Relaxed structures from a DFT study of these cases:
- (dimethylamino)trimethylsilane adsorbed on bare cubic TaN(100), distorted
- the reaction SiMe3(NMe2) → SiMe3* + NMe2* (SiMe3(NMe2) = (dimethylamino)trimethylsilane) on bare cubic TaN(100), distorted
- the reaction SiMe3(NMe2) → C5H14NSi* + H* (by C-H scission, on the surface's metal atoms; SiMe3(NMe2) = (dimethylamino)trimethylsilane) on bare cubic TaN(100), distorted

They can include metastable forms and reference structures, such as a clean host or a free molecule. Learned potentials proposed many of the starting structures, and made any amorphous part.

A slab (C5H15N49SiTa48), relaxed in r2SCAN+rVV10 with the first 32 atoms held:
118
Lattice="12.4087 0 0 0 12.4087 0 0 0 25" pbc="T T F"
N 0 0 6
N 3.102 0 6
N 6.204 0 6
N 9.306 0 6
Ta 1.551 1.551 6
Ta 4.653 1.551 6
Ta 7.755 1.551 6
Ta 10.858 1.551 6
N 0 3.102 6
N 3.102 3.102 6
N 6.204 3.102 6
N 9.306 3.102 6
Ta 1.551 4.653 6
Ta 4.653 4.653 6
Ta 7.755 4.653 6
Ta 10.858 4.653 6
N 0 6.204 6
N 3.102 6.204 6
N 6.204 6.204 6
N 9.306 6.204 6
Ta 1.551 7.755 6
Ta 4.653 7.755 6
Ta 7.755 7.755 6
Ta 10.858 7.755 6
N 0 9.306 6
N 3.102 9.306 6
N 6.204 9.306 6
N 9.306 9.306 6
Ta 1.551 10.858 6
Ta 4.653 10.858 6
Ta 7.755 10.858 6
Ta 10.858 10.858 6
Ta 9.139 0.012 8.139
N 4.619 1.362 8.114
N 1.626 1.732 8.111
N 7.775 1.752 8.103
Ta 9.462 3.15 8.123
N 1.601 4.491 8.105
N 7.728 4.476 8.086
N 10.888 4.837 8.132
N 4.67 4.869 8.087
N 4.651 7.577 8.128
N 10.849 7.566 8.128
N 1.612 7.942 8.108
N 7.83 7.917 8.093
Ta 3.311 9.313 8.115
Ta 9.505 9.308 8.123
N 1.592 10.683 8.102
N 7.812 10.691 8.118
N 4.641 11.053 8.142
N 10.851 11.056 8.136
Ta 0.133 0.022 8.194
N 10.821 1.401 8.157
Ta 3.295 3.129 8.155
Ta 12.345 3.098 8.211
Ta 0.158 6.211 8.201
Ta 2.925 6.211 8.16
Ta 9.154 6.165 8.164
Ta 6.133 9.314 8.206
Ta 12.333 9.308 8.215
Ta 2.907 12.405 8.155
Ta 6.33 12.407 8.227
Ta 6.068 3.118 8.25
Ta 6.367 6.209 8.267
Ta 7.681 1.441 10.188
Ta 1.45 1.635 10.227
Ta 4.743 1.57 10.2
Ta 11.029 4.544 10.226
Ta 1.45 4.571 10.226
Ta 4.721 4.564 10.203
Ta 1.45 7.819 10.219
Ta 7.655 7.824 10.205
Ta 4.786 7.861 10.239
Ta 10.987 7.862 10.231
Ta 1.449 10.803 10.213
Ta 4.786 10.769 10.247
Ta 7.65 10.802 10.231
Ta 10.982 10.762 10.236
Ta 11.024 1.671 10.256
Ta 7.722 4.73 10.302
N 3.092 6.21 10.321
N 9.338 6.234 10.339
N 3.087 12.405 10.326
N 9.297 12.389 10.347
N 3.126 3.077 10.447
N 9.343 3.091 10.351
N 3.133 9.313 10.402
N 9.328 9.314 10.405
N 12.386 0.005 10.56
N 6.288 3.075 10.582
N 6.143 6.229 10.56
N 12.4 6.21 10.558
N 6.161 12.38 10.654
N 0.035 9.312 10.875
N 6.227 9.304 10.93
N 0.035 3.104 10.977
H 5.003 5.186 12.551
H 8.393 6.971 12.625
H 8.094 1.97 12.661
H 4.504 3.461 12.664
H 10.007 5.279 12.67
N 7.929 4.912 12.75
H 9.578 3.564 12.854
H 6.681 6.627 12.983
H 6.467 1.419 13.098
C 5.02 4.278 13.177
C 9.319 4.577 13.155
C 7.706 6.316 13.179
C 7.297 2.054 13.413
Si 6.778 3.836 13.658
H 4.415 4.529 14.053
H 9.454 4.684 14.237
H 7.932 6.445 14.242
H 7.708 1.636 14.337
C 6.927 4.207 15.488
H 6.584 5.209 15.752
H 7.936 4.072 15.881
H 6.282 3.498 16.018

A slab (C5H15N49SiTa48), relaxed in r2SCAN+rVV10 with the first 32 atoms held:
118
Lattice="12.4087 0 0 0 12.4087 0 0 0 25" pbc="T T F"
N 0 0 6
N 3.102 0 6
N 6.204 0 6
N 9.306 0 6
Ta 1.551 1.551 6
Ta 4.653 1.551 6
Ta 7.755 1.551 6
Ta 10.858 1.551 6
N 0 3.102 6
N 3.102 3.102 6
N 6.204 3.102 6
N 9.306 3.102 6
Ta 1.551 4.653 6
Ta 4.653 4.653 6
Ta 7.755 4.653 6
Ta 10.858 4.653 6
N 0 6.204 6
N 3.102 6.204 6
N 6.204 6.204 6
N 9.306 6.204 6
Ta 1.551 7.755 6
Ta 4.653 7.755 6
Ta 7.755 7.755 6
Ta 10.858 7.755 6
N 0 9.306 6
N 3.102 9.306 6
N 6.204 9.306 6
N 9.306 9.306 6
Ta 1.551 10.858 6
Ta 4.653 10.858 6
Ta 7.755 10.858 6
Ta 10.858 10.858 6
N 4.587 1.364 8.091
N 10.835 1.377 8.147
N 1.605 1.742 8.099
N 7.777 1.704 8.133
Ta 9.461 3.111 8.113
N 1.595 4.478 8.094
N 7.751 4.455 8.1
N 4.667 4.849 8.095
N 10.862 4.826 8.145
Ta 9.167 6.179 8.135
N 4.663 7.538 8.089
N 10.842 7.581 8.145
N 1.604 7.924 8.113
N 7.782 7.921 8.122
Ta 9.465 9.315 8.113
N 1.603 10.663 8.106
N 4.59 11.026 8.11
N 10.862 11.03 8.139
Ta 9.156 12.382 8.114
Ta 0.144 0.002 8.19
Ta 3.317 3.131 8.165
Ta 6.049 3.093 8.236
Ta 12.324 3.101 8.222
Ta 0.155 6.21 8.19
Ta 2.922 6.196 8.167
Ta 3.307 9.274 8.153
Ta 6.071 9.3 8.211
Ta 12.333 9.302 8.228
N 7.761 10.67 8.154
Ta 2.877 12.406 8.156
Ta 6.283 12.39 8.219
Ta 6.341 6.178 8.281
Ta 4.779 1.45 10.204
Ta 7.634 1.405 10.238
Ta 1.433 1.633 10.217
Ta 10.996 1.664 10.245
Ta 11 4.536 10.245
Ta 1.422 4.576 10.208
Ta 7.696 4.752 10.214
Ta 7.672 7.694 10.206
Ta 1.425 7.846 10.23
Ta 4.711 7.825 10.188
Ta 10.988 7.867 10.245
Ta 10.981 10.742 10.239
Ta 1.442 10.772 10.227
Ta 4.779 10.93 10.234
N 9.33 3.096 10.345
Ta 4.749 4.609 10.312
N 3.075 6.208 10.328
Ta 7.632 10.952 10.251
N 9.305 12.396 10.348
N 3.12 3.074 10.374
N 9.332 6.224 10.358
N 3.134 9.331 10.419
N 9.315 9.308 10.363
N 3.071 12.403 10.355
N 6.282 3.057 10.529
N 12.39 6.211 10.545
N 12.382 12.403 10.543
N 6.13 6.243 10.624
N 6.245 9.311 10.615
N 0.027 3.1 10.944
N 0.017 9.312 10.938
N 6.192 12.4 10.956
H 8.002 5.595 12.441
H 3.87 2.43 12.575
H 7.563 3.837 12.557
H 2.482 4.323 12.756
N 4.594 4.406 12.776
H 3.15 5.964 12.869
H 5.249 7.521 12.865
H 5.607 2.54 12.97
C 7.578 4.805 13.078
C 4.623 2.97 13.16
C 3.274 4.936 13.202
Si 5.886 5.254 13.739
C 5.541 7.081 13.821
H 8.302 4.685 13.89
H 6.445 7.608 14.141
H 4.372 2.837 14.217
H 3.15 4.876 14.291
H 4.757 7.299 14.551
C 5.829 4.618 15.501
H 6.197 3.594 15.595
H 4.836 4.666 15.951
H 6.485 5.254 16.103

A slab (C5H15N49SiTa48), relaxed in r2SCAN+rVV10 with the first 32 atoms held:
118
Lattice="12.4087 0 0 0 12.4087 0 0 0 25" pbc="T T F"
N 0 0 6
N 3.102 0 6
N 6.204 0 6
N 9.306 0 6
Ta 1.551 1.551 6
Ta 4.653 1.551 6
Ta 7.755 1.551 6
Ta 10.858 1.551 6
N 0 3.102 6
N 3.102 3.102 6
N 6.204 3.102 6
N 9.306 3.102 6
Ta 1.551 4.653 6
Ta 4.653 4.653 6
Ta 7.755 4.653 6
Ta 10.858 4.653 6
N 0 6.204 6
N 3.102 6.204 6
N 6.204 6.204 6
N 9.306 6.204 6
Ta 1.551 7.755 6
Ta 4.653 7.755 6
Ta 7.755 7.755 6
Ta 10.858 7.755 6
N 0 9.306 6
N 3.102 9.306 6
N 6.204 9.306 6
N 9.306 9.306 6
Ta 1.551 10.858 6
Ta 4.653 10.858 6
Ta 7.755 10.858 6
Ta 10.858 10.858 6
Ta 2.895 0.013 8.144
N 4.594 1.374 8.112
N 10.826 1.365 8.112
N 1.545 1.749 8.103
N 7.769 1.717 8.137
Ta 9.449 3.116 8.132
N 1.522 4.432 8.076
N 7.743 4.472 8.124
N 4.615 4.818 8.104
N 10.862 4.826 8.119
Ta 9.161 6.18 8.121
N 4.591 7.552 8.109
N 10.84 7.586 8.135
N 1.62 7.924 8.1
N 7.785 7.919 8.146
Ta 9.461 9.32 8.117
N 1.614 10.671 8.105
N 7.752 10.673 8.144
N 4.605 11.039 8.103
N 10.848 11.035 8.15
Ta 9.141 12.392 8.113
Ta 3.282 3.103 8.163
Ta 6.046 3.089 8.189
Ta 0.139 6.193 8.237
Ta 2.895 6.159 8.172
Ta 6.282 6.207 8.22
Ta 3.328 9.296 8.155
Ta 6.066 9.292 8.186
Ta 12.333 9.314 8.216
Ta 0.133 12.402 8.211
Ta 6.282 12.407 8.225
Ta 12.243 3.106 8.288
Ta 7.618 1.428 10.239
Ta 1.479 1.488 10.202
Ta 4.774 1.467 10.227
Ta 10.946 1.62 10.199
Ta 1.513 4.711 10.2
Ta 4.779 4.733 10.222
Ta 7.616 4.769 10.217
Ta 7.616 7.645 10.243
Ta 4.763 7.667 10.227
Ta 1.428 7.861 10.215
Ta 10.98 7.893 10.227
Ta 1.433 10.798 10.226
Ta 10.979 10.759 10.248
Ta 4.761 10.943 10.224
Ta 7.621 10.965 10.243
N 3.141 3.094 10.342
N 9.273 3.089 10.335
Ta 10.941 4.533 10.325
N 9.289 6.212 10.348
N 9.31 9.313 10.348
N 3.081 6.242 10.419
N 3.131 9.31 10.352
N 3.069 12.386 10.413
N 9.29 12.399 10.357
N 6.222 3.097 10.54
N 12.355 6.23 10.541
N 6.227 9.304 10.546
N 0.123 3.072 10.601
N 12.368 12.4 10.62
N 6.186 6.205 10.942
N 0.026 9.324 10.929
N 6.185 12.401 10.939
H 1.674 5.694 12.452
H 10.195 2.266 12.562
H 1.35 3.925 12.635
H 8.66 4.024 12.722
N 10.753 4.299 12.77
H 10.759 7.267 12.816
H 9.169 5.719 12.867
H 11.92 2.526 12.969
C 10.903 2.873 13.149
C 1.289 4.91 13.118
C 9.384 4.702 13.187
H 12.307 7.735 13.501
C 11.452 7.071 13.643
Si 11.962 5.278 13.714
H 1.992 4.871 13.955
H 10.646 2.712 14.202
H 9.257 4.622 14.273
H 10.94 7.367 14.562
C 11.9 4.726 15.503
H 12.311 3.726 15.651
H 10.898 4.753 15.935
H 0.109 5.418 16.084

A slab (C5H15N49SiTa48), relaxed in r2SCAN+rVV10 with the first 32 atoms held:
118
Lattice="12.4087 0 0 0 12.4087 0 0 0 25" pbc="T T F"
N 0 0 6
N 3.102 0 6
N 6.204 0 6
N 9.306 0 6
Ta 1.551 1.551 6
Ta 4.653 1.551 6
Ta 7.755 1.551 6
Ta 10.858 1.551 6
N 0 3.102 6
N 3.102 3.102 6
N 6.204 3.102 6
N 9.306 3.102 6
Ta 1.551 4.653 6
Ta 4.653 4.653 6
Ta 7.755 4.653 6
Ta 10.858 4.653 6
N 0 6.204 6
N 3.102 6.204 6
N 6.204 6.204 6
N 9.306 6.204 6
Ta 1.551 7.755 6
Ta 4.653 7.755 6
Ta 7.755 7.755 6
Ta 10.858 7.755 6
N 0 9.306 6
N 3.102 9.306 6
N 6.204 9.306 6
N 9.306 9.306 6
Ta 1.551 10.858 6
Ta 4.653 10.858 6
Ta 7.755 10.858 6
Ta 10.858 10.858 6
N 4.618 1.352 8.094
N 10.847 1.381 8.139
N 1.599 1.734 8.095
N 7.779 1.704 8.138
Ta 3.333 3.092 8.145
Ta 9.451 3.106 8.112
N 1.597 4.458 8.093
N 4.614 4.82 8.11
N 10.858 4.826 8.143
Ta 9.164 6.187 8.12
N 4.593 7.586 8.123
N 10.842 7.585 8.14
N 1.605 7.945 8.112
N 7.773 7.92 8.131
Ta 9.459 9.328 8.102
N 1.584 10.673 8.094
N 7.763 10.677 8.143
N 4.618 11.049 8.102
N 10.875 11.031 8.144
Ta 9.177 12.387 8.116
Ta 0.157 0.005 8.208
Ta 6.052 3.102 8.212
Ta 12.325 3.102 8.231
N 7.75 4.481 8.165
Ta 0.153 6.206 8.199
Ta 2.896 6.198 8.164
Ta 6.255 6.182 8.244
Ta 3.312 9.331 8.156
Ta 6.056 9.304 8.194
Ta 12.325 9.304 8.235
Ta 2.894 12.402 8.16
Ta 6.299 12.398 8.236
Ta 7.636 1.427 10.236
Ta 4.77 1.468 10.211
Ta 1.417 1.613 10.216
Ta 10.976 1.661 10.236
Ta 10.985 4.536 10.243
Ta 1.433 4.585 10.223
Ta 4.802 7.63 10.239
Ta 7.669 7.672 10.224
Ta 1.443 7.837 10.223
Ta 11 7.865 10.236
Ta 10.984 10.745 10.239
Ta 1.443 10.801 10.215
Ta 4.773 10.924 10.226
Ta 7.631 10.967 10.24
N 3.111 3.087 10.275
N 9.314 3.112 10.339
Ta 7.612 4.776 10.259
N 3.06 6.214 10.339
N 9.314 6.197 10.34
N 3.148 9.283 10.347
N 9.318 9.301 10.329
N 3.068 0 10.375
Ta 4.74 4.711 10.444
N 9.307 12.402 10.356
N 6.267 3.078 10.525
N 6.233 9.311 10.545
N 12.376 6.211 10.553
N 12.37 12.405 10.564
N 0.02 3.09 10.905
N 0.037 9.315 10.896
N 6.187 12.403 10.915
N 6.298 6.305 11.285
N 4.329 4.408 12.496
H 8.903 7.764 12.55
H 2.184 4.412 12.554
H 3.77 2.362 12.753
H 5.521 2.696 12.803
H 2.972 5.994 12.805
H 8.497 4.714 12.967
C 3.087 4.929 13
Si 6.713 6.467 13.003
H 7.574 8.858 12.999
C 4.543 3.098 13.073
C 7.991 7.859 13.153
H 6.965 4.034 13.551
C 7.601 4.918 13.571
H 4.647 7.693 13.63
H 2.977 4.754 14.08
C 5.337 7.01 14.14
H 4.488 3.127 14.171
H 8.343 7.818 14.191
H 4.756 6.175 14.523
H 7.96 5.054 14.596
H 5.762 7.56 14.984

A slab (C5H15N49SiTa48), relaxed in r2SCAN+rVV10 with the first 32 atoms held:
118
Lattice="12.4087 0 0 0 12.4087 0 0 0 25" pbc="T T F"
N 0 0 6
N 3.102 0 6
N 6.204 0 6
N 9.306 0 6
Ta 1.551 1.551 6
Ta 4.653 1.551 6
Ta 7.755 1.551 6
Ta 10.858 1.551 6
N 0 3.102 6
N 3.102 3.102 6
N 6.204 3.102 6
N 9.306 3.102 6
Ta 1.551 4.653 6
Ta 4.653 4.653 6
Ta 7.755 4.653 6
Ta 10.858 4.653 6
N 0 6.204 6
N 3.102 6.204 6
N 6.204 6.204 6
N 9.306 6.204 6
Ta 1.551 7.755 6
Ta 4.653 7.755 6
Ta 7.755 7.755 6
Ta 10.858 7.755 6
N 0 9.306 6
N 3.102 9.306 6
N 6.204 9.306 6
N 9.306 9.306 6
Ta 1.551 10.858 6
Ta 4.653 10.858 6
Ta 7.755 10.858 6
Ta 10.858 10.858 6
Ta 9.171 0.002 8.124
N 4.658 1.354 8.093
N 10.853 1.382 8.146
N 1.593 1.737 8.092
N 7.77 1.738 8.117
Ta 9.461 3.104 8.112
N 1.604 4.463 8.101
N 7.772 4.494 8.139
N 4.591 4.836 8.093
N 10.839 4.834 8.139
Ta 9.155 6.221 8.111
N 4.588 7.583 8.108
N 10.851 7.591 8.139
N 1.606 7.951 8.105
Ta 9.451 9.312 8.114
N 1.603 10.693 8.102
N 7.762 10.69 8.128
N 10.853 11.032 8.146
N 4.659 11.075 8.079
Ta 0.159 0.004 8.194
Ta 2.917 0.014 8.175
Ta 3.321 3.074 8.17
Ta 6.05 3.104 8.222
Ta 12.322 3.106 8.222
Ta 0.144 6.205 8.187
Ta 2.875 6.207 8.158
Ta 6.283 6.215 8.22
N 7.76 7.937 8.155
Ta 3.312 9.34 8.161
Ta 6.06 9.311 8.216
Ta 12.329 9.311 8.227
Ta 6.328 0.021 8.274
Ta 7.685 1.444 10.206
Ta 1.426 1.622 10.212
Ta 10.993 1.671 10.245
Ta 10.987 4.539 10.241
Ta 1.43 4.57 10.221
Ta 4.778 4.75 10.207
Ta 7.633 4.789 10.239
Ta 4.778 7.664 10.23
Ta 1.432 7.835 10.225
Ta 10.977 7.87 10.238
Ta 10.983 10.741 10.245
Ta 1.41 10.752 10.22
Ta 4.717 10.819 10.192
Ta 7.679 10.937 10.223
N 3.071 -0.001 10.342
Ta 4.763 1.554 10.314
N 9.326 3.106 10.349
N 9.301 6.214 10.347
Ta 7.625 7.646 10.253
N 3.128 3.123 10.372
N 3.067 6.205 10.357
N 3.126 9.28 10.398
N 9.312 9.302 10.364
N 9.322 12.4 10.365
N 6.28 3.132 10.524
N 12.377 6.206 10.541
N 12.377 12.397 10.529
N 6.247 9.297 10.582
N 6.168 12.368 10.664
N 0.016 3.114 10.936
N 0.014 9.299 10.943
N 6.189 6.204 10.962
H 3.472 10.743 12.516
H 1.404 0.218 12.715
H 1.877 1.938 12.651
N 4.807 1.731 12.793
H 6.871 2.195 12.78
H 3.456 3.379 12.837
H 5.179 3.81 12.772
H 5.196 11.152 12.775
H 6.51 0.485 13.098
C 1.934 1.013 13.244
C 4.447 3.114 13.198
C 4.186 11.208 13.203
C 6.189 1.506 13.292
Si 3.705 0.557 13.636
H 4.205 10.58 14.098
H 1.365 1.23 14.153
H 4.489 3.234 14.287
H 6.256 1.715 14.365
C 3.937 0.731 15.486
H 4.929 0.425 15.823
H 3.741 1.738 15.861
H 3.215 0.065 15.968

A slab (C5H15N49SiTa48), relaxed in r2SCAN+rVV10 with the first 32 atoms held:
118
Lattice="12.4087 0 0 0 12.4087 0 0 0 25" pbc="T T F"
N 0 0 6
N 3.102 0 6
N 6.204 0 6
N 9.306 0 6
Ta 1.551 1.551 6
Ta 4.653 1.551 6
Ta 7.755 1.551 6
Ta 10.858 1.551 6
N 0 3.102 6
N 3.102 3.102 6
N 6.204 3.102 6
N 9.306 3.102 6
Ta 1.551 4.653 6
Ta 4.653 4.653 6
Ta 7.755 4.653 6
Ta 10.858 4.653 6
N 0 6.204 6
N 3.102 6.204 6
N 6.204 6.204 6
N 9.306 6.204 6
Ta 1.551 7.755 6
Ta 4.653 7.755 6
Ta 7.755 7.755 6
Ta 10.858 7.755 6
N 0 9.306 6
N 3.102 9.306 6
N 6.204 9.306 6
N 9.306 9.306 6
Ta 1.551 10.858 6
Ta 4.653 10.858 6
Ta 7.755 10.858 6
Ta 10.858 10.858 6
N 4.583 1.375 8.093
N 10.838 1.375 8.144
N 1.605 1.744 8.102
N 7.77 1.712 8.137
Ta 9.461 3.106 8.113
N 1.586 4.479 8.091
N 7.758 4.461 8.103
N 10.856 4.825 8.145
N 4.676 4.857 8.085
Ta 9.166 6.189 8.131
N 4.66 7.542 8.088
N 10.842 7.582 8.146
N 1.608 7.921 8.113
N 7.781 7.932 8.121
Ta 9.466 9.315 8.112
N 1.602 10.664 8.105
N 4.588 11.032 8.111
N 10.856 11.032 8.14
Ta 9.153 12.394 8.114
Ta 0.142 0.002 8.187
Ta 2.875 -0.001 8.156
Ta 3.313 3.143 8.172
Ta 6.048 3.102 8.237
Ta 12.321 3.1 8.222
Ta 0.153 6.21 8.192
Ta 2.925 6.191 8.171
Ta 3.307 9.279 8.155
Ta 6.067 9.307 8.212
Ta 12.332 9.303 8.226
N 7.764 10.678 8.153
Ta 6.28 12.399 8.219
Ta 6.345 6.188 8.275
Ta 7.633 1.423 10.239
Ta 4.78 1.457 10.207
Ta 1.432 1.637 10.22
Ta 10.991 1.665 10.244
Ta 10.992 4.537 10.245
Ta 1.417 4.579 10.206
Ta 7.681 4.766 10.209
Ta 7.676 7.701 10.2
Ta 1.42 7.849 10.23
Ta 4.721 7.834 10.187
Ta 10.988 7.871 10.245
Ta 10.986 10.746 10.239
Ta 1.442 10.776 10.226
Ta 4.779 10.943 10.234
N 9.325 3.1 10.348
Ta 4.715 4.617 10.302
N 3.071 6.217 10.333
Ta 7.633 10.97 10.25
N 9.304 12.406 10.347
N 3.07 -0.001 10.354
N 3.114 3.067 10.385
N 9.323 6.223 10.361
N 3.133 9.339 10.416
N 9.318 9.315 10.36
N 6.273 3.076 10.535
N 12.386 6.211 10.544
N 12.381 12.407 10.543
N 6.126 6.245 10.614
N 6.255 9.327 10.605
N 0.02 3.102 10.944
N 0.017 9.316 10.94
N 6.192 0.001 10.96
H 7.431 4.129 12.547
H 4.029 2.399 12.644
H 2.431 4.096 12.709
H 7.966 5.845 12.651
H 4.373 7.409 12.689
N 4.513 4.453 12.752
H 2.875 5.814 12.811
H 5.741 2.726 12.998
H 6.021 7.928 13.075
C 4.72 3.05 13.193
C 3.129 4.814 13.155
C 7.433 5.041 13.168
C 5.19 7.308 13.418
Si 5.683 5.516 13.653
H 8.035 4.78 14.042
H 3.001 4.75 14.242
H 4.496 2.934 14.259
H 4.815 7.734 14.352
C 5.54 5.148 15.484
H 5.877 4.144 15.747
H 4.535 5.291 15.884
H 6.194 5.852 16.009

A slab (C5H15N49SiTa48), relaxed in r2SCAN+rVV10 with the first 32 atoms held:
118
Lattice="12.4087 0 0 0 12.4087 0 0 0 25" pbc="T T F"
N 0 0 6
N 3.102 0 6
N 6.204 0 6
N 9.306 0 6
Ta 1.551 1.551 6
Ta 4.653 1.551 6
Ta 7.755 1.551 6
Ta 10.858 1.551 6
N 0 3.102 6
N 3.102 3.102 6
N 6.204 3.102 6
N 9.306 3.102 6
Ta 1.551 4.653 6
Ta 4.653 4.653 6
Ta 7.755 4.653 6
Ta 10.858 4.653 6
N 0 6.204 6
N 3.102 6.204 6
N 6.204 6.204 6
N 9.306 6.204 6
Ta 1.551 7.755 6
Ta 4.653 7.755 6
Ta 7.755 7.755 6
Ta 10.858 7.755 6
N 0 9.306 6
N 3.102 9.306 6
N 6.204 9.306 6
N 9.306 9.306 6
Ta 1.551 10.858 6
Ta 4.653 10.858 6
Ta 7.755 10.858 6
Ta 10.858 10.858 6
Ta 2.942 0.024 8.119
N 4.654 1.396 8.145
N 10.854 1.356 8.122
N 1.555 1.745 8.104
N 7.816 1.719 8.105
Ta 3.273 3.113 8.109
Ta 9.492 3.097 8.135
N 1.557 4.459 8.111
N 7.814 4.491 8.105
N 10.821 4.856 8.115
Ta 2.946 6.17 8.138
Ta 9.103 6.223 8.145
N 4.628 7.578 8.142
N 10.846 7.578 8.126
N 1.616 7.903 8.126
N 7.793 7.953 8.103
Ta 3.269 9.333 8.142
Ta 9.506 9.318 8.124
N 1.589 10.724 8.105
N 7.791 10.681 8.11
N 4.658 11.06 8.11
Ta 6.354 0.014 8.202
Ta 6.134 3.109 8.225
Ta 12.274 3.106 8.234
N 4.655 4.827 8.168
Ta 0.127 6.21 8.237
Ta 6.34 6.206 8.2
Ta 6.115 9.312 8.225
Ta 12.365 9.327 8.227
N 10.873 11.036 8.16
Ta 9.13 12.398 8.151
Ta 0.154 12.396 8.295
Ta 1.482 1.461 10.222
Ta 10.942 1.616 10.216
Ta 4.828 1.679 10.25
Ta 7.662 1.65 10.222
Ta 7.656 4.57 10.223
Ta 10.962 4.594 10.208
Ta 1.478 4.746 10.206
Ta 1.397 7.844 10.249
Ta 7.639 7.813 10.212
Ta 10.931 7.808 10.236
Ta 4.76 7.85 10.236
Ta 4.756 10.767 10.217
Ta 7.651 10.804 10.217
N 3.138 0.002 10.26
N 3.14 3.11 10.342
Ta 4.825 4.537 10.262
N 3.07 6.243 10.325
N 9.29 6.21 10.311
Ta 10.982 10.756 10.267
N 9.304 12.393 10.315
N 9.342 3.112 10.442
N 3.115 9.294 10.398
N 9.308 9.312 10.401
Ta 1.495 10.865 10.447
N 6.195 0.008 10.544
N 12.307 0.002 10.611
N 0.084 3.104 10.643
N 6.181 6.208 10.563
N 12.359 6.207 10.636
N 6.23 9.308 10.851
N 6.242 3.105 10.993
N 12.261 9.229 11.306
H 2.08 0.962 12.456
N 1.874 11.225 12.496
H 10.439 6.873 12.599
H 4.01 11.391 12.616
H 3.344 9.753 12.821
H 0.473 0.324 12.939
C 1.54 0.119 13.001
H 9.527 8.333 13.027
Si 11.98 8.927 13.026
C 3.147 10.803 13.031
C 10.465 7.796 13.191
H 1.148 7.024 13.261
H 10.921 11.149 13.456
H 1.94 8.542 13.728
C 1.004 7.985 13.769
H 1.862 0.258 14.042
C 11.515 10.432 14.034
H 3.203 10.952 14.119
H 10.465 7.453 14.233
H 12.393 10.957 14.407
H 0.798 7.757 14.819
H 10.902 10.123 14.886
